monoclinic GaAlO3 (C2/m), (100) surface by r2SCAN+rVV10 -> valence band maximum below the vacuum level 7.12 eV
Mg2SnS4 (Pnma), (100) surface by r2SCAN -> valence band maximum below the vacuum level 6.83 eV
CsCu2VSe4 (Ama2), (010) slab by r2SCAN -> valence band maximum below the vacuum level 3.97 eV
TaNb2O7F (Cmmm), (100) slab by r2SCAN -> valence band maximum below the vacuum level 7.48 eV
CsTl3Se2 (C2/m), (201) slab by r2SCAN -> valence band maximum below the vacuum level 3.28 eV
ZnSn(BO3)2 (R-3), (0001) surface by r2SCAN -> valence band maximum below the vacuum level 6.46 eV
6H-SiC, (11-20) slab by r2SCAN -> valence band maximum below the vacuum level 5.59 eV [measured: SiC (cubic, F-43m): ionisation energy = 7 eV (photoemission threshold)]
AgPtAsS2 (Cmc2_1), (010) slab by r2SCAN -> valence band maximum below the vacuum level 4.40 eV
V5Se4 (C2/m), (20-1) slab by r2SCAN -> valence band maximum below the vacuum level 4.01 eV
Zn2GeSe4 (I-42m), (101) slab by r2SCAN -> valence band maximum below the vacuum level 6.04 eV
RbCd4As3 (R-3m), (10-14) slab by r2SCAN -> valence band maximum below the vacuum level 3.78 eV
triclinic CuWO4, (001) slab by r2SCAN+U -> valence band maximum below the vacuum level 7.43 eV
CsBi5S8 (C2/m), (20-1) surface by r2SCAN -> valence band maximum below the vacuum level 4.59 eV
BiSbS3 (Pnma), (100) surface by r2SCAN+D4 -> valence band maximum below the vacuum level 5.81 eV
Cs2PbBi2 (Ibam), (010) slab by r2SCAN+rVV10 -> valence band maximum below the vacuum level 2.99 eV
AgIn2AsTe2 (I-4m2), (001) slab by r2SCAN+rVV10 -> valence band maximum below the vacuum level 5.00 eV